Crystal, Case, Method, Remark, ΔH(298 K) relative to separated reactants [kJ/mol]
reactant complex of the gas-phase reaction CoCp2 + Si(OH)3(Si(OH)3) → Co(Si(OH)3)Cp + Si(OH)3(cyclo[CHCHCHCHCH]), "doublet; second reactant: a molecular model of an oxygen vacancy, which is an Si-Si bond; surface modeled: silica", PBE0-D3(BJ)//ωB97X-D3(BJ), not checked against measurements, -26.1
pre-reaction complex of the gas-phase protolysis Ru(OH)F4 + H2O → Ru(OH)2F3 + HF, on the quartet potential energy surface, PW6B95-D3(BJ)//ωB97X-D3(BJ), not checked against measurements, -111.2
the reactant complex of the gas-phase reaction Mo(MeCp)(CO)(NO) + SiH3NHSiH3 → MoH(N(SiH3)2)(MeCp)(CO)(NO), singlet; second reactant: a molecular model of an imide bridge; surface modeled: silicon nitride, r2SCAN-D4//ωB97X-D3(BJ), not checked against measurements, -161.8
reactant complex of the gas-phase abstraction SiH(N(CH3)2)3 + Cl → SiH(N(CH2)(CH3))(N(CH3)2)2 + HCl, 2S+1 = 2, PW6B95-D3(BJ)//ωB97X-D3(BJ), not checked against measurements, -96.6
the reactant complex of the gas-phase oxidative addition Ir(acac)(CO) + PH3 → IrH(acac)(PH2)(CO), singlet; acac: acetylacetonate, PW6B95-D3(BJ)//ωB97X-D3(BJ), not checked against measurements, -241.8
the reactant complex of the gas-phase abstraction Mo(PhEt)2 + CH3 → Mo(cyclo[C(CH2CH2)CHCHCHCHCH])(PhEt) + CH4, doublet; PhEt: ethylbenzene, PBE0-D3(BJ)//ωB97X-D3(BJ), not checked against measurements, -5.5
"reaction intermediate of WHBr4 + BH3 → WH2Br3 + BH2Br (ligand exchange, gas phase)", "doublet (S = 1/2), with the breaking bond not yet broken and the forming bond already formed", r2SCAN-D4//ωB97X-D3(BJ), not checked against measurements; strong spin-orbit coupling is left out, -81.6
intermediate of the gas-phase reaction CoCp(CO) + Si(OH)3(Si(OH)3) → Co(Si(OH)3)2Cp(CO), "triplet, with both the old and the new bonds; second reactant: a molecular model of an oxygen vacancy, which is an Si-Si bond; surface modeled: silica", r2SCAN-D4//ωB97X-D3(BJ), not checked against measurements, -43.5
reactant complex of the gas-phase oxidative addition MoHCp(CO)2 + HI → MoH2CpI(CO)2, calculated as a singlet, PW6B95-D3(BJ)//ωB97X-D3(BJ), not checked against measurements, -81.0
pre-reaction complex of the gas-phase protolysis Ir(CH3O)F5 + CH3OH → Ir(CH3O)2F4 + HF, on the quartet potential energy surface, PW6B95-D3(BJ)//ωB97X-D3(BJ), not checked against measurements; strong spin-orbit coupling is left out, -17.4
the reactant complex of the gas-phase protolysis W(CH3)4(OH)2 + H2O → W(CH3)3(OH)3 + CH4, singlet, ωB97M-V//ωB97X-D3(BJ), not checked against measurements, -22.9
reactant complex (RC) for the ligand-exchange reaction RuF5 + SiH3N(CH3)2 → Ru(N(CH3)2)F4 + SiH3F in the gas phase, on the quartet potential energy surface, r2SCAN-D4//ωB97X-D3(BJ), not checked against measurements, -221.9
exit-channel complex of the gas-phase ligand exchange InCl3 + Al(N(CH3)2)3 → In(N(CH3)2)Cl2 + Al(N(CH3)2)2Cl, calculated as a singlet, r2SCAN-D4//ωB97X-D3(BJ), not checked against measurements, -239.6
gas-phase Al(N(CH3)2)3···O reactant complex of the abstraction giving Al(CH3NCH2)(N(CH3)2)2 + OH, S = 1, r2SCAN-D4//ωB97X-D3(BJ), not checked against measurements, -278.0
the reactant complex of the gas-phase ligand exchange HfH(CH3O)3 + AlH3 → HfH2(CH3O)2 + AlH2(CH3O), singlet, PW6B95-D3(BJ)//ωB97X-D3(BJ), not checked against measurements, -133.0
complex of Al(C2H5)3 with atomic oxygen that precedes the gas-phase abstraction yielding Al(CH3CH)(C2H5)2 and OH, S = 1, r2SCAN-D4//ωB97X-D3(BJ), not checked against measurements, -238.6
reactant-complex minimum on the gas-phase potential energy surface for the protolysis GaF3 + HN(CH3)2 → Ga(N(CH3)2)F2 + HF, calculated as a singlet, ωB97M-V//ωB97X-D3(BJ), not checked against measurements, -180.0
gas-phase intermediate on the protolysis route from SiHCl(NH2)2 + NH3 to SiH(NH2)3 + HCl, "singlet PES, new Si–N bond alongside the initial H–N bond, without any other reacting bonds", PBE0-D3(BJ)//ωB97X-D3(BJ), not checked against measurements, 9.3
the product complex of the gas-phase ligand exchange ReCl5 + SiH(CH3)3 → ReHCl4 + SiCl(CH3)3, triplet, PW6B95-D3(BJ)//ωB97X-D3(BJ) (ωB97X-V for some structures), not checked against measurements; strong spin-orbit coupling is left out, -82.9
encounter complex for gas-phase conversion of TaF5 and In(CH3)3 into Ta(CH3)F4 and In(CH3)2F by ligand exchange, calculated as a singlet, PW6B95-D3(BJ)//ωB97X-D3(BJ), not checked against measurements, -14.9
the reactant complex of the gas-phase reaction WCl5 + cyclo[OSiH2OSiH2OSiH2OSiH2] → W(OSiH2OSiH2OSiH2OSiH2Cl)Cl4, doublet; second reactant: a molecular model of a siloxane ring of four Si; surface modeled: silica, ωB97M-V//ωB97X-D3(BJ), not checked against measurements; strong spin-orbit coupling is left out, -48.2
an intermediate of the gas-phase ligand exchange ZrCl4 + BBr3 → ZrBrCl3 + BBr2Cl, "singlet, with both the old and the new bonds", PBE0-D3(BJ)//ωB97X-D3(BJ), not checked against measurements, -25.8
reactant complex of the gas-phase abstraction Rh(EtCp)(CO)2 + H → Rh(cyclo[C(CHCH3)CHCHCHCH])(CO)2 + H2, 2S+1 = 2, PBE0-D3(BJ)//ωB97X-D3(BJ), not checked against measurements, -101.8
"precursor complex for gas-phase protolysis, Ti(CH3CH(CH3)O)4 + N2H4 → Ti(CH3CH(CH3)O)3(NH2NH) + CH3CH(CH3)OH", calculated as a singlet, PW6B95-D3(BJ)//ωB97X-D3(BJ), not checked against measurements, -50.7